Calculated properties

Mn1 O6 Pb1 Sr2 (P21/c) by r2SCAN+U -> net magnetization 0.27 T
Mn2Pt3Cu3 (Pmmm) by r²SCAN -> net magnetic moment μ 0.00 μ_B/atom
Mg1 Nd1 Si2 (I41/amd) by r²SCAN (remark: metallic, and in good metals electrons carry most of the heat) -> B/G 1.37, v_l 5.87 km s⁻¹, S-wave velocity V_S 3.57 km s⁻¹, Debye velocity 3.94 km s⁻¹, Debye temp. 427 K, κ_ph,min 0.96 W/(m K)
Li2CdGeCl6 (R3) by r²SCAN -> hull distance 46 meV atom⁻¹, atomisation energy per atom 3.06 eV atom⁻¹, crystallographic density D_x 3.10 g/cm^3